Calculated properties

| compound | space group | system | theory | result |
|---|---|---|---|---|
| 1T-SnSe2 | P-3m1 | +1.5% biaxial strain in the (10-10) plane, other dimensions held | CHGNet 0.3.0+D3(BJ) (machine-learned potential) | energy relative to the unstrained cell 1.969 meV/atom; mean in-plane stress, positive in tension 0.780 GPa |
| Ge1 Mn1 O2 | Cmc21, No. 36 | (010) biaxial strain, ε = +1% | r²SCAN+rVV10 | longest distance from Ge to its first shell of neighbours 1.909 Å; strain normal to the (010) plane -0.959 % |
| C4H11NO2S | Pmn21, No. 31 | - | HISS | mean electron mass 1.05 m_e |
| MnAs2O6 | P-31m | spins parallel | AM05+U | largest spin moment on one atom 4.669 μB |